Simulation summary

diamond (carbon), substitutional Hg (Hg_C), charge 0, spin 1, about C2v symmetry, nucleus: C with 4 C at 1.51 to 1.55 Å, 4.61 Å from the atom with the most spin, mean of 4 alike by HSE06 → isotropic ¹³C hyperfine coupling a 8.74 MHz, axial ¹³C hyperfine coupling b (A∥ = a + 2b) 1.21 MHz, net spin on the atom (in its Voronoi cell) 0.018 electrons, net s spin on the atom (in its PAW sphere) 0.003 electrons, net p spin on the atom (in its PAW sphere) 0.011 electrons